Calculated properties

- ScCuGe (P63/mmc): PET-OMat-S (machine-learned potential) atomic volume 16.6 A^3/atom
- Ni2AgCu3 (P4/mmm, no. 123): PBEsol ΔE_f 0.09 eV atom⁻¹
- Chevrel-phase Mo3S4, uniaxially strained by -1.5% along [1-100]: BEEF-vdW calculated band gap 0.00 eV; vs experiment: unstrained Mo3S4 (Mo6PbS8 type, R-3): band gap 0 eV (a metal, no gap)
- Ag2AuIn (P4/mmm): PBEsol minimum optical phonon frequency ω_min at the Γ point (imaginary modes negative) 82.08 1/cm
- PbCd2STe2 (Imm2, no. 44), +1% isotropic strain within the (001) plane: HSE06 longest center-to-vertex distance in the Te coordination polyhedron 3.121 angstrom, lattice strain perpendicular to the (001) planes -1.454 %
- Ir4Rh5Ni (P4/mmm, no. 123), uniaxially strained by -1.5% along [001]: r2SCAN electronic density of states near the Fermi level (within about 0.2 eV) 1.183 states/eV per atom, strain energy E_s 3.038 meV/atom, longitudinal stress in uniaxial tension (+) or compression (−) -4.808 GPa
- GdAgIn (P-62m, no. 189): rMS-RPBEl (remark: doubtful: it includes the strain energy of another functional's geometry) ΔE_f -0.47 eV atom⁻¹
- Ti2SSe3 (Pm): r2SCAN+rVV10 ΔE_f -1.38 eV atom⁻¹
- MoCo2Cu (I4/mmm, no. 139): HSE06 ΔE_f 0.52 eV atom⁻¹
- Cd2HgZnTe4 (Cm, no. 8), +1.5% [001]/[010] shear strain: AK13 calculated band gap 1.22 eV
- Zn4SSeTe2 (I-42m, no. 121): PET-MAD-S 1.6 (machine-learned potential) elastic stiffness coefficient c44 36.24 GPa, Poisson's ratio (Hill) 0.288, longitudinal sound velocity v_l (polycrystalline) 4.159 km s⁻¹, S-wave velocity of the polycrystalline material 2.269 km s⁻¹, θ_D from elastic constants 258.7 K
- MgHgSe2 (P-4m2, no. 115): PET-OMat-S (machine-learned potential) K_0 43 GPa
- MoRu2RhAl2 (P4mm): PET-OMat-S (machine-learned potential) elastic stiffness coefficient c44 133.7 GPa, Poisson's ratio (Hill) 0.301, longitudinal sound velocity v_l (polycrystalline) 6.217 km s⁻¹, S-wave velocity of the polycrystalline material 3.314 km s⁻¹, θ_D from elastic constants 457.8 K
- InBi4Se7 (P-3m1, no. 164), +2% isotropic strain within the (0001) plane: HSE06+D3(BJ) (remark: doubtful: the average over energy may be far from the value at the Fermi level itself, and can even change the other way) electronic density of states near the Fermi level (within about 0.4 eV) 0.234 states/eV per atom
- Ag2ZnBr2I2 (P1, no. 1): HSE06 calculated minimum vertical band gap 3.200 eV, G_Hill 5.98 GPa, Hill-averaged Young's modulus 15.52 GPa, Poisson's ratio (Hill) 0.298, longitudinal sound velocity v_l (polycrystalline) 2.083 km s⁻¹, S-wave velocity of the polycrystalline material 1.117 km s⁻¹
- C7H10O5 (P1): BEEF-vdW (remark: doubtful) electron effective mass m* 5.73 m0
- MgSnF6 (Fm-3m, no. 225): MACE-MPA-0 (machine-learned potential) K_0 71 GPa
- NaRhF6 (R-3, no. 148), +1% isotropic strain within the (0001) plane: SevenNet-l3i5 (machine-learned potential) atomic volume 15.8 A^3/atom
- LiYbCu2P2 (P-3m1): r2SCAN length of lattice vector a 3.954 angstrom, lattice constant c 6.532 angstrom, crystallographic density D_x 6.929 g/cm3, average distance from each atom to its closest neighbor 2.451 angstrom
- CH4 (I-43m, no. 217), P = 1 GPa: TASK electron effective mass m* 0.64 m0
- COSe (R3m, no. 160): rev-vdW-DF2 elastic stiffness coefficient c33 27.36 GPa, elastic stiffness coefficient c44 2.71 GPa, Poisson's ratio (Hill) 0.236
- SrHfP2O8 (P-3m1, no. 164): HSE06+BSE binding energy of the lowest Q = 0 exciton 1.081 eV, energy of the lowest optically active exciton 5.339 eV, n at 589 nm including e–h interaction 1.722
- Ni6PtPd (Fm-3m): PBEsol net magnetization 0.59 μB/atom
- InBN2 (P-3m1): r2SCAN (remark: doubtful: it relaxed to a cell whose proportions differ from the given one's by over 8%) atomic volume 13.8 A^3/atom
- anti-ThCr2Si2-type Gd2BiO2, +3% [001]/[100] shear strain: HSE06 calculated band gap 0.00 eV
- Zr12In2BiSb (Fm-3, no. 202): PET-MAD-S 1.6 (machine-learned potential) atomic volume 22.7 A^3/atom
- BaMn2NP (Cmcm, no. 63), P = 5 GPa: MACE-MPA-0 (machine-learned potential) (remark: not the ground state) atomic volume 14.8 A^3/atom
- NbPt3 (I4/mmm, no. 139): MACE-MPA-0 (machine-learned potential) elastic stiffness coefficient c44 148.8 GPa, Poisson's ratio (Hill) 0.316, longitudinal sound velocity v_l (polycrystalline) 4.932 km s⁻¹, S-wave velocity of the polycrystalline material 2.556 km s⁻¹, θ_D from elastic constants 337.8 K
- V7Ga2O6 (C2/m): PBEsol electronic density of states near the Fermi level (within about 0.4 eV) 0.668 states/eV per atom
- TaTiNb4Ge4 (P4/m), +2.25% biaxial strain in the (110) plane, other dimensions held: PBEsol+DMFT calculated band gap 0.00 eV
- CrRu6Sn (P4/mmm, no. 123): rVV10 atomic volume 14.7 A^3/atom
- VPdS2 (P-6m2, no. 187): OFR2 electronic density of states near the Fermi level (within about 0.2 eV) 0.579 states/eV per atom, avg. Fermi velocity v_F 2.986 10⁵ m/s